{"formula": "LaRuPb", "sg": "P4/nmm", "xc": "HSE06", "calculated VBM–CBM gap [eV]": 0.00}
{"formula": "SnCdO2", "sg": "Pmm2", "case": "at 16 GPa", "xc": "HISS", "calculated VBM–CBM gap [eV]": 0.00}
{"formula": "Mg7PbS6Se2", "sg": "P3m1", "xc": "HSE06", "calculated VBM–CBM gap [eV]": 2.25}
{"formula": "ScB3N4", "sg": "P-43m", "xc": "SG4", "calculated VBM–CBM gap [eV]": 2.74}